Computed values

the gas-phase reaction MoOF4 + Si(NH2)(OSiH3)3 → Mo(NHSi(OSiH3)3)(OH)F4, second reactant: a molecular model of an amino group on oxide; surface modeled: silicon oxynitride; PW6B95-D3(BJ)//ωB97X-D3(BJ) (remark: not checked against measurements); activation enthalpy at 298 K relative to the separated reactants on the singlet surface: 126.8 kJ/mol
Al substituting for Co at the (112)[1-10] Σ3 symmetric tilt grain boundary in fluorite-type CoSi2, substitutional at the most compressed Co site, one solute per 1.04 nm²; r²SCAN (remark: not checked against measurements); E_seg relative to a substitutional site in bulk CoSi2 (negative if bound): 0.43 eV
half-monolayer (2×1) phase of O in triply coordinated sites on Mo(110), surface Mo atom (bonded to O and 10 Mo, and to N of the adsorbate; 1.1 Å below the adsorbate-free surface's top heavy atom) beside the adsorbed product of the step N2H4 → NHNH2* + H* (N2H4 dissociates at a bond to H), coverage 0.89 × 10¹⁴ cm⁻²; r2SCAN on r2SCAN+rVV10 geometries (remark: the product may have lower forms); ground-state QTAIM charge of Mo: 0.51 e; QTAIM charge of Mo in the presence of the core hole, including the hole's charge: 0.07 e
otherwise H-passivated Ge(001)-2×1 surface, reaction CH3* + H* → CH4(g) (recombinative desorption) at the two atoms of one dimer (Ge-CH3 and Ge-H), 2.56 nm² slab cell; r2SCAN+rVV10; transition-state interatomic distance of the C–H bond made in the reaction: 1.49 Å; R(Ge-C) in the transition-state geometry, bond broken: 2.20 Å; R(Ge-H) in the transition-state geometry, bond broken: 1.92 Å; lower bound on the size of the imaginary frequency along the reaction coordinate at the TS: 1312 1/cm
aluminium nitride (AlN), As atom occupying an Al lattice site (As_Al); DD-RSH-CAM (remark: a charge may not be stable); (-2/-4) defect level above the top of the valence band: 6.15 eV; (-2/-4) defect level below the bottom of the conduction band: 0.25 eV
rhombohedral IGZO (ZnInGaO4) (R3m), F atom occupying an O lattice site (F_O), modeled as an ordered structure, defect of charge +1 at the oxygen site surrounded by 1 Ga and 3 Zn atoms; r²SCAN; on-site force constant of F along the softest direction: 3.5 eV/Å²; middle eigenvalue of the on-site force-constant matrix of F: 5.8 eV/Å²; F self-force constant along the stiffest principal axis: 5.8 eV/Å²
diamond cubic Si (Fd-3m), B on Si's site next to a vacancy of Si, net spin 1 μB at charge 0 and 2 μB at charge -1; DD-r2SCAN + one-dimensional multiphonon theory with HSE06 coupling (remark: the spin is unsure; the carrier changes its orbital on the way; from an extrapolated curve; such values missed their lab check badly, and real capture can be far faster); electron capture cross section by direct multiphonon emission at 300 K for the defect in charge state 0: 7.3e-16 cm²
amorphous Al2O3 with 7.2 OH/nm², reaction O-H* + AlMe3 → O-AlMe2* + CH4 (AlMe3 = trimethylaluminium) at a full inhibitor layer of (dimethylamino)trimethylsilane (bound by SiMe3(NMe2) + H* → SiC3H9* + C2H7N; 2.7 per nm²), less one molecule per cell,, lateral cell area: 1.11 nm²; HSE06-D3(BJ)//r2SCAN+rVV10 (remark: not checked against measurements; one patch of a glass that a learned potential made; the slab has a lower form); ETS relative to the separated reactants: -1.55 eV; activation barrier from the adsorbed state: 0.28 eV; ΔETS, inhibited minus uninhibited surface, each at its best site: -0.10 eV; reaction energy to the adsorbed products, relative to the separated reactants: -3.66 eV; reaction energy to the fully separated products, referenced to the separated reactants: -3.39 eV
orthorhombic V2B3 (Cmcm), single-crystalline, (010) top surface, in-plane current with I ⟂ [001], specularity parameter p = 0 at all surfaces; r2SCAN + a Boltzmann size-effect model (remark: not checked against measurements; its bulk resistivity comes from a calculation that missed its lab check); 295 K resistivity of a square nanowire, 5 nm × 5 nm cross-section: 35.8 μΩ·cm; 295 K resistivity of a square nanowire, 10 nm × 10 nm cross-section: 24.0 μΩ·cm; 295 K resistivity of a square nanowire, 20 nm × 20 nm cross-section: 18.1 μΩ·cm
amorphous In-Ga-Zn-O (In:Ga:Zn = 2:2:1), O atom (bonded to 3 Ga at 1.85 to 1.99 Å) (the lower in coupling of 2 such), undefected host, quenched structure no. 7; r2SCAN with semicore states (remark: such values missed their lab check; a learned potential made the glass); C_Q(¹⁷O): 4.28 MHz
a 3-atom In cluster on graphene, unreacted with the surface; rev-vdW-DF2 (remark: the same calculation in r2SCAN+rVV10 missed its lab check); energy of the heaped or upright form less the flat-lying form: 0.16 eV
nitrogen incorporated in place of oxygen in an amorphous oxide of In, Ga and Zn in the atomic ratio 5:1:6, charge state 0, N–Ga bond length 1.89 Å, N–Zn bond lengths 1.91 and 1.98 Å; r²SCAN (remark: a learned potential made the glass); net atomic charge of that N from Bader analysis: -1.13 e
bare Ru(0001), inhibitor layer of 1,3-dimethylimidazol-2-ylidene (bound by IMe → C5H7N2* + ½ H2), 1.57 nm² cell; optB88-vdW//r2SCAN+rVV10 (remark: r2SCAN+rVV10 missed its lab check on layers' densities and losses); saturation density of molecules, until sites are exhausted or further molecules bind over 2.0 eV more weakly than the first: 3.8 molecules per nm²
adsorbed CH3NHC on the Si-terminated (011) surface of MnP-type RhSi (axis convention b < a < c); rev-vdW-DF2; d_min(C–Si), adsorbate C to surface Si: 1.85 Å; d_min(C–Rh), adsorbate C to surface Rh: 2.02 Å; largest C-N bond length inside the adsorbate: 1.46 Å; length of the N–H bond in the adsorbed state: 1.02 Å; length of the C–H bond in the adsorbed state: 1.10 Å
amorphous SiO2 with 4.1 OH/nm², inhibitor layer of trichloro(propyl)silane (bound by Si(nPr)Cl3 + H* → SiC3H7Cl2* + HCl), lateral cell area: 1.45 nm²; ωB97M-V//r2SCAN+rVV10 (remark: r2SCAN+rVV10 missed its lab check on layers' densities and losses; one patch of a glass that a learned potential made; the slab has a lower form; this layer may not form); differential reaction energy per molecule between coverages of 0 and 0.7 nm⁻²: -0.76 eV; differential reaction energy per molecule between coverages of 0.7 and 1.4 nm⁻²: -0.63 eV; differential reaction energy per molecule between coverages of 1.4 and 2.1 nm⁻²: -0.63 eV; differential reaction energy per molecule between coverages of 2.1 and 2.8 nm⁻²: -0.45 eV; differential reaction energy per molecule between coverages of 2.8 and 3.4 nm⁻²: -0.08 eV
amorphous In-Ga-Zn-O (In:Ga:Zn = 1:1:2), O atom (bonded to 2 In and 2 Zn; 2.37 Å from the defect) at interstitial H (charge -1; as a hydroxyl; nearest metals Zn at 2.4 Å, Zn at 2.5 Å, Zn at 2.6 Å, In at 2.8 Å and Zn at 3.1 Å); HSE06 on r2SCAN geometries (remark: such values missed their lab check; a learned potential made the glass; it may ionize in a larger cell; metals trap two of the electrons, and in HSE06 such forms are almost never as stable as charge +1); C_Q(¹⁷O): 0.74 MHz
hexagonal tantalum(III) nitride (TaN) (P-6m2), C hopping between interstitial positions, at the energy minimum C displaces one N atom and sits on its lattice site; r2SCAN+rVV10 on rescaled r2SCAN geometries (remark: not checked against measurements; a lower path may have been missed); migration energy for three-dimensional diffusion excluding zero-point energy: 3.15 eV; 3D diffusion barrier with r2SCAN zero-point correction: 3.09 eV
reaction of adsorbed Si3H8 with adsorbed I to form adsorbed SiH3SiH2SiH2 and HI on the Si-terminated (210) surface of TiSi (lattice constants b < c < a); r2SCAN+rVV10//rev-vdW-DF2 (remark: the same calculation in rev-vdW-DF2 missed its lab check; an adsorbate has partly split); activation barrier with respect to the separately adsorbed reactants: 1.25 eV
gaseous tris(dimethylamido)bismuth (Bi(NMe2)3), C atom (bonded to 3 H and N; one of 6 alike), isolated-molecule calculation; HSE06 ΔSCF on r2SCAN+rVV10 geometries (remark: its lab check passed, but lacked some of these elements); C 1s core ionization energy (vacuum-level reference, calibrated using one measured peak): 290.78 eV; C 1s binding energy shift relative to C bonded to 4 H in gas-phase CH4: -0.06 eV
dissociative electron capture by TaCl2(OH) in the gas phase giving TaCl2 + OH⁻; ωB97M-V//ωB97X-D3(BJ) (remark: not checked against measurements; a ground state's spin is unsure; spin-contaminated); thermodynamic threshold (T = 0 K): 3.86 eV
amorphous In-Ga-Zn-O (In:Ga:Zn = 2:3:1), Ga atom (bonded to 4 O; 3.76 Å from the defect) at interstitial H (charge -1; as H on metal; nearest metals Ga at 1.6 Å, In at 2.2 Å, Ga at 3.0 Å, Zn at 3.0 Å and Ga at 3.3 Å); HSE06 on r2SCAN geometries (remark: such values missed their lab check; a learned potential made the glass; usually not the lowest form at this charge; includes a lasting rearrangement of the glass); quadrupole interaction constant C_Q of the ⁷¹Ga nucleus: -13.0 MHz
gaseous InMePh, name: methyl(phenyl)indium; ωB97M-V//ωB97X-D3(BJ); In 5p contribution to the orbital from which the electron is removed in vertical ionisation: 39 %; In 5s contribution to the orbital from which the electron is removed in vertical ionisation: 26 %; C 2p contribution to the orbital from which the electron is removed in vertical ionisation: 20 %; C 2s contribution to the orbital from which the electron is removed in vertical ionisation: 4 %; proportion of the orbital vacated on vertical ionisation lying outside the occupied shells of the free atoms: 7 %; r_rms (ionized orbital, vertical ionization): 2.0 Å
hexagonal zinc monoxide (ZnO) (P6_3mc), wurtzite-type, sheared along [-1-123] on (11-22) with the remaining stresses relaxed to zero; HSE06 on r2SCAN geometries (remark: on a coarse k-mesh that may miss the band edges); Eg at the highest stress reached with r2SCAN: 2.28 eV
monoclinic tetraboron carbide (B4C) (Cm), interstitial Si atom (Si_i); DD-RSH-CAM (remark: a lower state may be missing; this method missed its lab check); maximum stable charge state, q_max: 4 e